* NiFeHTeO6 in P21: r2SCAN+U largest atomic moment 4.01 μB, magnetisation 0.00 T, lead of parallel spins over the best other order -42.1 meV per magnetic atom
* CrIr2O7 in P-1: r2SCAN+rVV10 largest atomic moment 0.87 μB, magnetisation 0.05 T, size of the spin polarisation at Fermi level 21 %
* LaTi3O6 in P212121: r2SCAN+U largest atomic moment 0.66 μB, magnetisation 0.00 T, lead of parallel spins over the best other order -30 meV per magnetic atom
* CaCu3GeTc3O12 in R-3: r2SCAN+U largest atomic moment 1.50 μB, magnetisation 0.00 T, lead of parallel spins over the best other order -158.3 meV per magnetic atom
* Cr7Ge in C2/m: r2SCAN meta-GGA (remark: the magnetic order is undecided) largest atomic moment 2.73 μB, magnetisation 0.00 T, size of the spin polarisation at Fermi level 0.00 %
* Ba3Fe2Sc2Ge2O5 in I4/mmm: r2SCAN meta-GGA largest atomic moment 2.93 μB, magnetisation 0.00 T, size of the spin polarisation at Fermi level 0.00 %, lead of parallel spins over the best other order -163 meV per magnetic atom
* YCo2GaO5 in P6_3/mmc: r2SCAN meta-GGA largest atomic moment 2.42 μB, magnetisation 0.00 T, lead of parallel spins over the best other order -41 meV per magnetic atom
* BiCuVO6 in P-1: r2SCAN+rVV10 (remark: the magnetic order is undecided) largest atomic moment 0.56 μB, magnetisation 0.03 T, size of the spin polarisation at Fermi level 92 %, lead of parallel spins over the best other order 1 meV per magnetic atom